Ba2OFAt in No. 12, potassium replacing barium (K_Ba) (5-fold site), on 1 of 12 sublattice sites by r2SCAN → total magnetization of the cell 1 μ_B, highest spin moment of any atom 0.492 μ_B
Al6In2AsSb7 in No. 156, sulfur replacing antimony (S_Sb) (site 6 of 7), on 1 of 28 sublattice sites by r2SCAN (remark: doubtful: the moment doesn't fit the electron count, so bands are partly filled on this k-mesh) → total magnetization of the cell 0.556 μ_B, highest spin moment of any atom 0.037 μ_B
NiRbBr3 in No. 194, neutral fluorine at an interstitial site (F_i), calculated in a cell of 30 atoms by r²SCAN+rVV10 (remark: not the ground state) → total magnetization of the cell 11 μ_B, highest spin moment of any atom 1.526 μ_B
wurtzite InP in No. 186, tantalum replacing indium (Ta_In), on 1 of 18 sublattice sites by PBEsol (remark: doubtful) → total magnetization of the cell 0.250 μ_B, highest spin moment of any atom 0.102 μ_B
AgAlTe2 in I-42d, Ta substituting for Al, 1 in 8 by N12 → total magnetization of the cell 1.949 μ_B, highest spin moment of any atom 1.073 μ_B
AgK2Sb in No. 63, selenium replacing antimony (Se_Sb), Se doping level: 12.5% by r2SCAN (remark: doubtful) → total magnetization of the cell 0.245 μ_B, highest spin moment of any atom 0.009 μ_B
GaS in No. 166, titanium replacing gallium (Ti_Ga), Ti doping level: 25% by optB86b-vdW (remark: doubtful) → total magnetization of the cell 0.000 μ_B, highest spin moment of any atom 0.000 μ_B
orthorhombic AlYO3, tin replacing yttrium (Sn_Y), on 1 of 8 sublattice sites by optB88-vdW → total magnetization of the cell 1 μ_B, highest spin moment of any atom 0.349 μ_B
Nb2SrBa3O9 in No. 164, magnesium replacing niobium (Mg_Nb), on 1 of 4 sublattice sites by PBEsol → total magnetization of the cell 2.992 μ_B, highest spin moment of any atom 0.707 μ_B
TiSiC2 in No. 156, boron replacing silicon (B_Si), on 1 of 9 sublattice sites by r2SCAN (remark: doubtful: the moment doesn't fit the electron count, so bands are partly filled on this k-mesh) → total magnetization of the cell 0.555 μ_B, highest spin moment of any atom 0.056 μ_B
HfS3 in No. 11, vanadium replacing hafnium, on 1 of 8 sublattice sites by PBEsol+SOC → total magnetization of the cell 0.999 μ_B, highest spin moment of any atom 0.997 μ_B, largest single-atom μ_orb (magnitude) 0.013 μ_B
VMg6CaO8 in No. 123, neutral magnesium vacancy (Vac_Mg) (site 1 of 3), calculated in a cell of 32 atoms by SCAN0 → total magnetization of the cell 4 μ_B, highest spin moment of any atom 1.867 μ_B